Simulation summary

Calculations on the (111) surface of K2N2Cl in C2/m with r2SCAN+rVV10 yield an electron work function of 1.66 eV.

Calculations on C4NbZr3 in Cmmm (spin-orbit: if heavy) with r²SCAN yield a line resistivity at 8 nm linewidth and 300 K (square cross-section, r2SCAN with any spin-orbit coupling correction) of 26.2 μΩ·cm.

With r²SCAN, we obtain for the (021) surface plane of C3Ti5V in C2/m a specific surface energy of 2.74 J/m^2.

With r²SCAN, we obtain for the (11-21) surface plane of As3Ca2Pt6 in P-62m a specific surface energy of 1.03 J/m^2.

With G0W0@r2SCAN, with spin-orbit coupling where it matters, at 300 K, we obtain for Ga4Sb2SeSn in I-4 (start: r²SCAN, carriers: electrons) an n-type DOS effective mass m_d* at the G₀W₀ level of 0.04 m0.

With HSEsol, we obtain for CuPt-type In0.5Ga0.5P a theoretical band gap of 1.53 eV. In experiments on it, the band gap is 1.85 eV (CuPt-ordered, 298 K, ordered alloy, smallest gap observed).

With r²SCAN, we obtain for S5Sc6 in C2/m a r2SCAN London penetration depth λ_L in the clean limit, including any SOC correction of 94 nm, a coherence length ξ of the defect-free superconductor from r2SCAN, with any correction for spin-orbit interaction of 2047 nm, a product λ⟨ω²⟩ of EPC constant and mean square phonon frequency in r2SCAN, with any SOC correction of 234 meV² and a logarithmic average phonon frequency ω_log of 21.5 meV.

With rev-vdW-DF2, we obtain for aluminum monoselenide in P63/mmc a magnetic moment per atom of 0.00 μ_B/atom.

Calculations on O4Ti2V in C2/m with r2SCAN+U yield an average linear thermal expansivity at T = 300 K from a full QHA calculation with r2SCAN+U of 6.0 10⁻⁶/K and a percentage of the positive CTE contribution offset by negative-Grüneisen modes at 300 K (r2SCAN+U) of 3 %.

Calculations on ordered ZnTe0.5Se0.5 in R3m with Boltzmann equation in r2SCAN+rVV10 yield a coherence fraction κ_C/(κ_P + κ_C) at 300 K from r2SCAN BTE calculations of 0.70 %, a lattice thermal conductivity anisotropy ratio κ_max/κ_min at 300 K (BTE, r2SCAN) of 1.06, a lowest directional κ_L at 300 K (r2SCAN, phonon BTE) of 11.59 W/m·K, an average relative linewidth ⟨Γ/ω⟩ at 300 K from the r2SCAN phonon Boltzmann equation of 1.05 %, a Tr(κ_L)/3 at 300 K from DFT (r2SCAN) and the Boltzmann transport equation of 12.08 W/m·K and a mean phonon thermal conductivity κ_ph at 300 K and 20 nm grain size calculated using r2SCAN with van der Waals corrections of 2.99 W/m·K.

With r2SCAN+rVV10, we obtain for Ag2CdSnTe4 in I-42m a lattice thermal conductivity along the a axis at 300 K from the Boltzmann transport equation with r2SCAN of 1.00 W/m·K, a b-axis lattice thermal conductivity at 300 K from the Boltzmann transport equation with r2SCAN of 1.00 W/m·K, a c-axis κ_lat at 300 K from first-principles Boltzmann transport (r²SCAN) of 0.83 W/m·K, a Λ at κ_cum/κ_L = 0.5 (r2SCAN phonon BTE, 300 K) of 18.2 nm, a mean κ_lat at 300 K with no phonon–isotope scattering (r2SCAN phonon BTE) of 0.95 W/m·K and a 4-phonon to total scattering rate ratio for heat-carrying modes (phonon BTE, r2SCAN, 300 K) of 36.0 %.

With HSE06, we obtain for InPrRa2Se5 in Cmc21 (remark: 4f levels left out) a theoretical band gap of 1.85 eV.

Calculations on GaO3Si in P-31m with r2SCAN+rVV10 yield a modulus of rigidity of 79 GPa and a modulus of elasticity of 203 GPa.

Calculations on ordered Mg0.5Cd0.5Se in P-4m2 with a model fitted to full electron-phonon transport (PBEsol, on bands fitted to HSE06's) yield a peak directionally averaged thermoelectric power factor for electrons, predicted by a model fit to full matrix elements of 4.0 μW/(cm K²).

With Boltzmann equation in PET-MAD, on a structure that the potential relaxed and DFT didn't, we obtain for chalcopyrite copper aluminum ditelluride (temperature: 300) a direction-averaged lattice thermal conductivity at 300 K from the phonon BTE with a machine-learning interatomic potential of 10.54 W/m·K, a lattice thermal conductivity (LTC) along the highest-LTC direction, MLFF-based BTE, 300 K of 10.73 W/m·K, a smallest eigenvalue of κ_lat (ML potential, phonon BTE, T = 300 K) of 10.16 W/m·K, a ratio of largest to smallest principal lattice thermal conductivity at 300 K from the phonon Boltzmann equation with a machine-learnt potential of 1.06, an orientation-averaged phonon thermal conductivity at 300 K excluding phonon-isotope scattering (BTE with MLIP force constants) of 10.77 W/m·K and an average fractional linewidth Γ/ω at T = 300 K from the phonon BTE with an ML potential of 0.95 %. Measurements on it find a thermal conductivity of 0.032 W/(cm K) (chalcopyrite).

With r²SCAN, we obtain for Ruddlesden-Popper Fe3O10Sr4 a ρ_calc of 5.53 g/cc, a decomposition energy ΔE_d (compound minus competing phases) of -3 meV/atom, an energy of cohesion of 5.30 eV atom⁻¹ and a DOS(E_F) of 0.11 per eV per atom.

With DD-r2SCANH with spin-orbit coupling, we obtain for magnesium hafnate in R3c a theoretical band gap of 8.16 eV.

With HSE06, we obtain for epsilon-iron monosilicide in P213 (temperature: 300) a lattice thermal conductivity along the most conductive direction at 300 K from the Boltzmann transport equation with HSE06 of 34.11 W/m·K, a directionally averaged lattice thermal conductivity κ_L of the isotopically pure crystal at 300 K from the HSE06 phonon BTE of 35.50 W/m·K, a fractional four-phonon scattering rate Γ_4/Γ_tot of heat-carrying phonons at 300 K from the HSE06 Boltzmann transport equation (BTE) of 2.7 %, a phonon MFP at 50% of cumulative κ_L at 300 K from the HSE06 Boltzmann transport equation of 50.8 nm, a 300 K lattice thermal conductivity (LTC) along a from the Peierls–Boltzmann equation using HSE06 of 34.11 W/m·K and a HSE06 phonon thermal conductivity in the b direction at 300 K from Boltzmann transport theory of 34.11 W/m·K. In experiments on FeSi (P213), the thermal conductivity is 10 W/(m K) (298 K).

Calculations on Sr2LaNbO6 in P21/c with r²SCAN yield an enthalpy of formation of -3.29 eV atom⁻¹.

With r2SCAN+rVV10, we obtain for zirconium phosphate sulfate in Pc a ρ_calc of 3.17 g/cc, a decomposition energy ΔE_d (compound minus competing phases) of -11 meV/atom and an energy of cohesion of 6.04 eV atom⁻¹.

Calculations on cubic Laves phase Pt2Sr with r²SCAN yield an enthalpy of formation of -0.95 eV atom⁻¹.

With r2SCAN, of the electrons alone, at long wavelengths, we obtain for As24O41V2 in P222 a birefringence Δn of 0.058 and an optical refractive index of 2.320.

With Boltzmann equation in r2SCAN+rVV10, with Zn's mass set to 24.3, we obtain for zinc telluride (temperature: 300, grain: 20, mass of: Zn, mass: 24.3) a Tr(κ_ph)/3 at T = 300 K from the phonon Boltzmann equation at the r2SCAN level, with one atomic species assigned a different mass of 26.25 W/m·K, a phonon thermal conductivity κ_ph in the highest-κ direction at 300 K, from the Boltzmann equation with r2SCAN and a modified mass for one element of 26.25 W/m·K, a r2SCAN BTE phonon thermal conductivity κ_ph in the direction of poorest heat conduction at 300 K, with one element assigned a different mass of 26.25 W/m·K, a ratio of maximum to minimum directional lattice thermal conductivity at 300 K from the Boltzmann transport equation with r2SCAN and an altered atomic mass for one element of 1.00, an isotopically pure average lattice thermal conductivity at 300 K (r2SCAN, BTE, one element's mass changed) of 28.85 W/m·K and a r²SCAN BTE mode-averaged phonon linewidth normalized by frequency at 300 K with mass substitution on one element of 0.60 %.

With r2SCAN+rVV10, we obtain for thulium(III) sulfide in Pnma a modulus of rigidity of 51 GPa and a modulus of elasticity of 130 GPa.